Simulation summary

When O1-NiO₂ is calculated with r2SCAN+U+rVV10, the net magnetic moment is 0.00 μB/atom.